Computed values

Q: What does r²SCAN give for Sc2AsS [Pnma]?
A: The magnetic moment is 0.00 μB per atom.

Q: What does r²SCAN give for the phosphorus interstitial (P$_{i}$) in orthorhombic B$_4$FeSc [No. 55] (remark: with one B atom pushed out of its site, with the framework broken)?
A: The E$_b$ of one added P atom is -5.14 eV.

Q: What does PBEsol give for trigonal N$_4$O$_2$Zr$_9$ [No. 165]?
A: The mass density is 7.15 g/cm3, the energy relative to the most stable decomposition products is 19 meV/atom and the Fermi-level density of states is 0.40 per eV per atom.

Task: estimate the r2SCAN+rVV10 result for the (01$\bar{1}$) surface of BaSrCeBiO$_6$ [P$\bar{1}$].
Answer: γ$_{surf}$ 1.09 J/m2

Q: What does HSE06 give for Cs2GeO2Se [P-1]?
A: The theoretical smallest direct gap is 3.83 eV and the theoretical energy gap including spin-orbit interaction is 3.77 eV.

Q: What does PBEsol give for the (211) surface of ScNi [Pm-3m] (no spin)?
A: The γ$_{surf}$ is 1.65 J/m2.

Q: What does r²SCAN give for triclinic S$_{24}$Sc$_{23}$Se$_{24}$Tc [No. 1]?
A: The volume is 21.4 Å3/atom.

Task: estimate the r²SCAN result for stannite Cu$_2$GeHgTe$_4$ [No. 121].
Answer: energy cost of the most favourable interchange of two atoms of different species 0.25 eV